Simulation summary

formula & system & functional & remark & result \\
\hline
Mn on the Al site at the CSL interface between Al-terminated θ-CuAl2(001) and O-terminated α-quartz SiO2(0001) & solute on the most open Al site, one per 1.08 nm², 3:5 cell match, 15° rotation, SiO2 strain 3.5% and -0.4% & r2SCAN & not checked against measurements; an idealized interface, with no sites tried inside the SiO2; the partner has distorted & segregation energy from a substitutional site in bulk CuAl2 (negative if bound) 0.09 eV \\
Ni on the Cu site at the (112)[1-10] symmetric tilt grain boundary in θ-CuAl2 & 1 solute atom per 0.83 nm² & RPBE & not checked against measurements & segregation energy from a substitutional site in bulk CuAl2 (negative if bound) (most stable site) -0.27 eV \\
Si substituting for Cu at the coincidence interface of Al-terminated θ-CuAl2(001) with Ti(0001) & solute coverage 1 atom per 1.08 nm², 3:15 coincidence cell, 15° rotation, Ti strained 0.1% and -3.6% & RPBE & not checked against measurements; an idealized interface, with no sites tried inside the Ti; the partner has distorted; the interface was relaxed in a higher electronic state; the solute relaxes over 1 Å off that site & segregation energy from a substitutional site in bulk CuAl2 (negative if bound) (most stable site) -1.08 eV \\